Computed values

tetragonal CsHg4Bi3 (space group No. 123) was studied in DFT (LDA) (remark: doubtful), where its density of states within about 0.2 eV of the Fermi level equals 0.487 states/eV per atom.

Within r2SCAN+SOC, monoclinic Ca3BeGe6 (space group No. 6) is found to have a density of states within about 0.2 eV of the Fermi level of 0.296 states/eV per atom.

Within DFT-PBEsol, PdPt3In4 (space group Im-3m) (+1.5% uniaxial strain along [110]) is found to have a density of states within about 0.2 eV of the Fermi level of 0.352 states/eV per atom, an energy relative to the unstrained cell of 0.432 meV/atom and a uniaxial stress, positive in tension of 0.785 GPa.

hexagonal TiC (space group No. 194) was studied in BLYP, where its density of states within about 0.2 eV of the Fermi level equals 0.268 states/eV per atom and its mean Fermi velocity equals 3.987 10⁵ m/s.